{"compound": "the reaction CH2C(O)CHCO* → CH2C(CH)O* + CO* on Ru(0001)", "method": "harmonic transition-state theory on r2SCAN+rVV10//rev-vdW-DF2", "remark": "the same calculation in rev-vdW-DF2 missed its lab check on barriers", "log10 of the forward rate coefficient in s⁻¹ at 200 °C": 4.3, "log10 of the forward rate coefficient in s⁻¹ at 300 °C": 6.0, "log10 of the forward rate coefficient in s⁻¹ at 400 °C": 7.2, "log10(k_rev/s⁻¹) at 300 °C, per site at unit coverages": 2.9}
{"compound": "BH₃(a) → BH₂(a) + H(a) on the Mo(111) facet", "method": "harmonic transition-state theory on RPBE//rev-vdW-DF2", "log10 of the forward rate coefficient in s⁻¹ at 200 °C": 10.8, "log10 of the forward rate coefficient in s⁻¹ at 300 °C": 11.2, "log10 of the forward rate coefficient in s⁻¹ at 400 °C": 11.5, "log10(k_rev/s⁻¹) at 300 °C, per site at unit coverages": 8.0, "log10 of the reaction probability per gas-surface collision at 300 °C": 0.0}